First-principles data

Crystal & Space group & Theory & Remark & Result \\
\hline
CuAg & P$\bar{6}$m2 & EAM (force field) & - & stiffness matrix element C44 30.30 GPa; ν$_H$ 0.366; longitudinal wave velocity of the polycrystalline aggregate 4.064 km/s; v$_t$ (polycrystal) 1.866 km/s; Debye characteristic temperature from elastic data 254.2 K \\
GaAl$_4$P$_5$ & I$\bar{4}$ & PET-MAD-S 1.6 (machine-learned potential) & - & stiffness matrix element C44 62.90 GPa; ν$_H$ 0.249; calculated Vickers hardness (empirical relation) 7.252 GPa; longitudinal wave velocity of the polycrystalline aggregate 7.303 km/s; v$_t$ (polycrystal) 4.219 km/s; Debye characteristic temperature from elastic data 509.8 K \\
LaRhSi2 & R-3m & PET-OMAD-S (machine-learned potential) & - & stiffness matrix element C44 68.02 GPa; ν$_H$ 0.315; longitudinal wave velocity of the polycrystalline aggregate 5.229 km/s; v$_t$ (polycrystal) 2.717 km/s; Debye characteristic temperature from elastic data 341.1 K \\
MnPd$_2$Pb & Fm$\bar{3}$m & HSE06 & - & stiffness matrix element C44 52.51 GPa; max. atomic spin moment m$_s$ 4.565 Bohr magnetons; ν$_H$ 0.374; longitudinal wave velocity of the polycrystalline aggregate 3.662 km/s; v$_t$ (polycrystal) 1.644 km/s; Debye characteristic temperature from elastic data 212.8 K \\
ZnZr$_3$ & P$\bar{6}$m2 & HSE06 & - & stiffness matrix element C44 -14.53 GPa \\
In$_6$PAs$_2$Sb$_3$ & P3m1 & PET-MAD-S 1.6 (machine-learned potential) & - & stiffness matrix element C44 20.21 GPa; ν$_H$ 0.302; calculated Vickers hardness (empirical relation) 3.396 GPa; longitudinal wave velocity of the polycrystalline aggregate 3.798 km/s; v$_t$ (polycrystal) 2.023 km/s; Debye characteristic temperature from elastic data 214.0 K \\
CaSc2In3 & P4/mmm & PET-MAD-S 1.6 (machine-learned potential) & - & stiffness matrix element C44 43.40 GPa; ν$_H$ 0.318 \\
Nb$_2$WMo$_4$ & R3m & SevenNet-l3i5 (machine-learned potential) & - & stiffness matrix element C44 44.58 GPa; ν$_H$ 0.420; longitudinal wave velocity of the polycrystalline aggregate 5.277 km/s; v$_t$ (polycrystal) 1.963 km/s; Debye characteristic temperature from elastic data 260.4 K \\
In6GaAlSb8 & R3m & PBEsol & - & stiffness matrix element C44 19.75 GPa; ν$_H$ 0.288; calculated Vickers hardness (empirical relation) 3.323 GPa; longitudinal wave velocity of the polycrystalline aggregate 3.663 km/s; v$_t$ (polycrystal) 1.999 km/s; Debye characteristic temperature from elastic data 206.6 K \\
GaGePb & R$\bar{3}$m & MACE-MPA-0 (machine-learned potential) & - & stiffness matrix element C44 14.07 GPa; ν$_H$ 0.399; longitudinal wave velocity of the polycrystalline aggregate 2.632 km/s; v$_t$ (polycrystal) 1.079 km/s; Debye characteristic temperature from elastic data 118.3 K \\
ScGaAl$_2$N$_4$ & P$\bar{4}$2m & PET-MAD-S 1.6 (machine-learned potential) & - & stiffness matrix element C44 126.6 GPa; ν$_H$ 0.289; longitudinal wave velocity of the polycrystalline aggregate 8.654 km/s; v$_t$ (polycrystal) 4.714 km/s; Debye characteristic temperature from elastic data 690.9 K \\
Ca$_2$MgNBi & P4/mmm & PBEsol & - & stiffness matrix element C44 63.90 GPa; ν$_H$ 0.182; longitudinal wave velocity of the polycrystalline aggregate 5.025 km/s; v$_t$ (polycrystal) 3.134 km/s; Debye characteristic temperature from elastic data 373.8 K \\
TiRhPt & P63/mmc & PET-MAD-S 1.6 (machine-learned potential) & - & stiffness matrix element C44 39.57 GPa; ν$_H$ 0.363; longitudinal wave velocity of the polycrystalline aggregate 4.625 km/s; v$_t$ (polycrystal) 2.143 km/s; Debye characteristic temperature from elastic data 292.9 K \\
InGa$_3$P$_2$Sb$_2$ & R3m & PET-OMAD-S (machine-learned potential) & - & stiffness matrix element C44 23.90 GPa; ν$_H$ 0.303; calculated Vickers hardness (empirical relation) 3.869 GPa; longitudinal wave velocity of the polycrystalline aggregate 4.195 km/s; v$_t$ (polycrystal) 2.231 km/s; Debye characteristic temperature from elastic data 252.5 K \\
In$_4$GaAl$_3$Sb$_8$ & I$\bar{4}$m2 & PET-MAD-S 1.6+D3(BJ) (machine-learned potential) & - & stiffness matrix element C44 30.47 GPa; ν$_H$ 0.293; calculated Vickers hardness (empirical relation) 3.433 GPa; longitudinal wave velocity of the polycrystalline aggregate 3.862 km/s; v$_t$ (polycrystal) 2.089 km/s; Debye characteristic temperature from elastic data 219.7 K \\
Hf$_2$Mo & P$\bar{3}$m1 & SevenNet-l3i5 (machine-learned potential) & - & stiffness matrix element C44 12.40 GPa; ν$_H$ 0.463; longitudinal wave velocity of the polycrystalline aggregate 3.344 km/s; v$_t$ (polycrystal) 0.876 km/s; Debye characteristic temperature from elastic data 110.2 K \\
Ba$_3$Au$_2$Zn$_2$As$_4$ & P$\bar{3}$m1 & SevenNet-l3i5 (machine-learned potential) & - & stiffness matrix element C44 18.84 GPa; ν$_H$ 0.311; longitudinal wave velocity of the polycrystalline aggregate 3.358 km/s; v$_t$ (polycrystal) 1.757 km/s; Debye characteristic temperature from elastic data 195.0 K \\
SrIrGa$_3$ & I4mm & SevenNet-l3i5 (machine-learned potential) & - & stiffness matrix element C44 13.67 GPa; ν$_H$ 0.386; longitudinal wave velocity of the polycrystalline aggregate 3.197 km/s; v$_t$ (polycrystal) 1.378 km/s; Debye characteristic temperature from elastic data 166.7 K \\
NaGaGeSe$_4$ & I$\bar{4}$ & PET-OMAD-S (machine-learned potential) & - & stiffness matrix element C44 8.39 GPa; highest Γ-point phonon frequency of the simulation cell 280.1 cm-1; ν$_H$ 0.349; longitudinal wave velocity of the polycrystalline aggregate 2.621 km/s; v$_t$ (polycrystal) 1.262 km/s; Debye characteristic temperature from elastic data 140.0 K \\
MgLaCu$_2$ & P6$_3$/mmc & PET-OMAD-S (machine-learned potential) & - & stiffness matrix element C44 23.01 GPa; ν$_H$ 0.349; longitudinal wave velocity of the polycrystalline aggregate 3.907 km/s; v$_t$ (polycrystal) 1.881 km/s; Debye characteristic temperature from elastic data 231.9 K \\
W$_2$RuIr & I4/mmm & SevenNet-l3i5 (machine-learned potential) & - & stiffness matrix element C44 141.7 GPa; ν$_H$ 0.363; longitudinal wave velocity of the polycrystalline aggregate 4.992 km/s; v$_t$ (polycrystal) 2.318 km/s; Debye characteristic temperature from elastic data 313.6 K \\
TaTiSi$_2$C$_4$ & P3m1 & PET-OMAD-S (machine-learned potential) & - & stiffness matrix element C44 48.13 GPa; ν$_H$ 0.317; longitudinal wave velocity of the polycrystalline aggregate 7.206 km/s; v$_t$ (polycrystal) 3.732 km/s; Debye characteristic temperature from elastic data 543.9 K \\
SnAg2BeS4 & I-42m, #121 & PET-OMAD-S (machine-learned potential) & - & stiffness matrix element C44 30.02 GPa; ν$_H$ 0.349; longitudinal wave velocity of the polycrystalline aggregate 4.497 km/s; v$_t$ (polycrystal) 2.163 km/s; Debye characteristic temperature from elastic data 264.6 K \\
CoRh$_4$Al$_5$ & P4/m & MACE-MPA-0 (machine-learned potential) & - & stiffness matrix element C44 118.6 GPa; ν$_H$ 0.277; longitudinal wave velocity of the polycrystalline aggregate 6.695 km/s; v$_t$ (polycrystal) 3.720 km/s; Debye characteristic temperature from elastic data 522.3 K \\
KAuH2 & R-3m & PET-MAD-S 1.6 (machine-learned potential) & doubtful: it relaxed to a cell whose proportions differ from the given one's by over 8% & stiffness matrix element C44 6.45 GPa; ν$_H$ 0.300; longitudinal wave velocity of the polycrystalline aggregate 2.147 km/s; v$_t$ (polycrystal) 1.147 km/s; Debye characteristic temperature from elastic data 138.0 K \\
Zn$_2$Hg$_3$Te$_5$ & I$\bar{4}$m2 & Stillinger-Weber (force field) & - & stiffness matrix element C44 17.83 GPa; ν$_H$ 0.343; longitudinal wave velocity of the polycrystalline aggregate 3.062 km/s; v$_t$ (polycrystal) 1.495 km/s; Debye characteristic temperature from elastic data 158.4 K \\
Al$_3$TiRh$_4$ & P4/mmm & PET-OMat-S (machine-learned potential) & - & stiffness matrix element C44 98.88 GPa; ν$_H$ 0.329; longitudinal wave velocity of the polycrystalline aggregate 5.957 km/s; v$_t$ (polycrystal) 3.007 km/s; Debye characteristic temperature from elastic data 417.3 K \\
ScInSe$_2$ & R$\bar{3}$m & PBEsol & - & stiffness matrix element C44 31.01 GPa; ν$_H$ 0.249; longitudinal wave velocity of the polycrystalline aggregate 3.941 km/s; v$_t$ (polycrystal) 2.277 km/s; Debye characteristic temperature from elastic data 259.9 K \\
NiRhAl$_2$ & P3m1 & SevenNet-l3i5 (machine-learned potential) & - & stiffness matrix element C44 32.83 GPa; ν$_H$ 0.373; longitudinal wave velocity of the polycrystalline aggregate 5.100 km/s; v$_t$ (polycrystal) 2.292 km/s; Debye characteristic temperature from elastic data 316.2 K \\
AgCaAsO$_4$ & I$\bar{4}$ & MACE-MPA-0 (machine-learned potential) & - & stiffness matrix element C44 12.54 GPa; ν$_H$ 0.351 \\
Ba$_2$Ca$_2$As$_2$O & I4/mmm & MACE-MPA-0 (machine-learned potential) & - & stiffness matrix element C44 22.52 GPa; ν$_H$ 0.209; longitudinal wave velocity of the polycrystalline aggregate 4.161 km/s; v$_t$ (polycrystal) 2.524 km/s; Debye characteristic temperature from elastic data 274.5 K \\
Ga$_2$B$_2$P$_3$Sb & R3m & PET-OMAD-S (machine-learned potential) & - & stiffness matrix element C44 52.24 GPa; ν$_H$ 0.244; calculated Vickers hardness (empirical relation) 9.043 GPa; longitudinal wave velocity of the polycrystalline aggregate 6.254 km/s; v$_t$ (polycrystal) 3.639 km/s; Debye characteristic temperature from elastic data 465.2 K \\